Simulation summary

| formula | space group | case | method | remark | result |
|---|---|---|---|---|---|
| Al4GaInN6 | Cm, no. 8 | -0.8% biaxial strain in the (100) plane | PET-OMAD-S+D3(BJ) (machine-learned potential) | - | energy relative to the unstrained cell 1.434 meV/atom; mean in-plane stress, positive in tension -2.621 GPa |
| Rb2CaHfSe4 | C2/m | +3.6% uniaxial strain along [100], other dimensions held | DFT (PBEsol) | - | energy relative to the unstrained cell 7.392 meV/atom; uniaxial stress, positive in tension 2.314 GPa |
| Al2CuPt | P2/m, no. 10 | +1.5% biaxial strain in the (001) plane | EAM (force field) | doubtful: it relaxed to a cell whose proportions differ from the given one's by over 8% | energy relative to the unstrained cell 4.875 meV/atom; mean in-plane stress, positive in tension 3.536 GPa |
| SnGe | R-3m, no. 166 | +3% biaxial strain in the (0001) plane | DFT (PBEsol) | - | energy relative to the unstrained cell 16.59 meV/atom; mean in-plane stress, positive in tension 3.152 GPa |
| AlGa3Sb4 | P3m1, no. 156 | +1.5% shear strain between [1-100] and [11-20] | DFT (r2SCAN) | - | energy relative to the unstrained cell 0.706 meV/atom; shear stress 0.521 GPa |
| NbVO4 | Cmmm, no. 65 | +3% biaxial strain in the (010) plane | PET-OMat-S (machine-learned potential) | - | energy relative to the unstrained cell 30.39 meV/atom; mean in-plane stress, positive in tension 13.18 GPa |
| CdZnSeTe | R3m | -1.2% biaxial strain in the (10-10) plane | MACE-MPA-0 (machine-learned potential) | - | energy relative to the unstrained cell 1.852 meV/atom; mean in-plane stress, positive in tension -0.828 GPa |
| MoZrN2 | P-6m2, no. 187 | -1% uniaxial strain along [1-100] | PET-OMAD-S (machine-learned potential) | - | energy relative to the unstrained cell 1.012 meV/atom; uniaxial stress, positive in tension -2.998 GPa |
| AlGaAs2 | P-4m2 | +0.8% biaxial strain in the (001) plane | DFT (PBEsol) | - | energy relative to the unstrained cell 0.943 meV/atom; mean in-plane stress, positive in tension 0.866 GPa |
| Cu3YBa2O8 | P4/mmm, no. 123 | -2% biaxial strain in the (001) plane | DFT (r2SCAN) | doubtful | energy relative to the unstrained cell 11.33 meV/atom |
| AlGa5P4As2 | P3m1, no. 156 | +1.6% uniaxial strain along [11-20], other dimensions held | PET-OMat-S (machine-learned potential) | - | energy relative to the unstrained cell 2.143 meV/atom; uniaxial stress, positive in tension 1.879 GPa |
| AlCu7 | R-3m, no. 166 | -2.4% biaxial strain in the (11-20) plane, other dimensions held | GFN1-xTB (tight binding) | - | energy relative to the unstrained cell 6.666 meV/atom; mean in-plane stress, positive in tension -3.366 GPa |
| Ru2N | R-3m, no. 166 | +5.4% shear strain between [0001] and [1-100] | MACE-MPA-0 (machine-learned potential) | - | energy relative to the unstrained cell 4.960 meV/atom; shear stress 2.685 GPa |
| ZnHgSe2 | P3m1, no. 156 | +2% uniaxial strain along [0001] | DFT (PBE) | - | energy relative to the unstrained cell 2.175 meV/atom; uniaxial stress, positive in tension 1.261 GPa |
| PtPI | - | atomically thin sheet, +1% biaxial strain in its plane | DFT (PBEsol) | - | energy relative to the unstrained cell 1.817 meV/atom; mean in-plane stress, positive in tension 0.772 N/m |
| In2TeSe | Cm | +1.12% shear strain between [001] and [010] | r2SCAN+D3(BJ) | - | energy relative to the unstrained cell 0.280 meV/atom; shear stress 0.240 GPa |
| ZnCd2MgSe4 | I-4, no. 82 | +2.4% biaxial strain in the (001) plane, other dimensions held | PET-OMat-S (machine-learned potential) | - | energy relative to the unstrained cell 9.438 meV/atom; mean in-plane stress, positive in tension 2.186 GPa |
| Zn6S5Se | P3m1, no. 156 | +0.75% biaxial strain in the (0001) plane | Stillinger-Weber (force field) | - | energy relative to the unstrained cell 0.804 meV/atom; mean in-plane stress, positive in tension 0.853 GPa |
| Ga3PAs2 | P3m1, no. 156 | +1.5% shear strain between [0001] and [1-100] | GFN1-xTB (tight binding) | - | energy relative to the unstrained cell 0.457 meV/atom; shear stress 0.419 GPa |
| AlBN2 | P3m1, no. 156 | -4.5% biaxial strain in the (0001) plane, other dimensions held | PET-OMAD-S (machine-learned potential) | - | energy relative to the unstrained cell 68.13 meV/atom; mean in-plane stress, positive in tension -32.63 GPa |
| Al3Ga2P3As2 | R3m, no. 160 | -1.5% biaxial strain in the (0001) plane | PET-OMat-S (machine-learned potential) | - | energy relative to the unstrained cell 5.309 meV/atom; mean in-plane stress, positive in tension -2.640 GPa |
| Ge2BiSb3Te8 | Cm | -1.6% uniaxial strain along [100] | DFT (PBEsol) | - | energy relative to the unstrained cell 1.218 meV/atom; uniaxial stress, positive in tension -0.773 GPa |
| Ge3Si3N8 | R3 | -2.4% biaxial strain in the (0001) plane | PET-OMAD-S (machine-learned potential) | - | energy relative to the unstrained cell 18.55 meV/atom; mean in-plane stress, positive in tension -12.11 GPa |
| Zn3STe2 | C222, no. 21 | +2.4% biaxial strain in the (001) plane, other dimensions held | MACE-MPA-0 (machine-learned potential) | - | energy relative to the unstrained cell 9.484 meV/atom; mean in-plane stress, positive in tension 2.284 GPa |